Compound & Symmetry & Functional & Enthalpy of formation [eV atom⁻¹] \\
\hline
HgNi3SbO8 & R-3m & HSEsol & -1.06 \\
Ge2As2Te5 & #164 & vdW-DF3-opt2 & -0.04 \\
YAu3O6 & #15 & r²SCAN & -1.12 \\
Gd2UO6 & #71 & r²SCAN & -3.67 \\
La2YCuO5 & #47 & r²SCAN & -3.00 \\
GaSnO3 & #148 & r²SCAN & -1.61 \\
TiTa2AgZnSn2Ge & #25 & r²SCAN & 0.03 \\
NiCuAuSe & Pm & r²SCAN+rVV10 & -0.09 \\
Cu3Mn4VTe8 & P-42m & r²SCAN+rVV10 & -0.38 \\
YIn3N4 & #31 & r²SCAN & -0.53 \\
Ti2Ga2N & #8 & r²SCAN & -1.04 \\
Na3MoN3 & #7 & SCAN & -0.52 \\